Crystal, Symmetry, Functional, Result
CsAgFe2Te4, P2, r²SCAN+rVV10, average volume per atom 35.2 Å³ per atom
LaCu3Ga4O12, C2/m, r²SCAN, highest magnetic moment on any atom 0.98 Bohr magnetons; magnetization 0.00 T; energetic preference for ferromagnetism over the lowest-lying alternative ordering -10 meV per magnetic atom
Rh2SiTe2, P-3m1, "the learned potential PET-MAD, at its own relaxed structure and not DFT's", average atomic volume calculated with a machine-learning force field (MLFF) 20.98 Å³ per atom; formation energy predicted by a machine-learning potential -0.483 eV atom⁻¹; machine-learning force field (MLFF) energy above rival phases 133 meV atom⁻¹
CaCu5-type YCu5, -, r²SCAN, net magnetization 0.00 Bohr magnetons per atom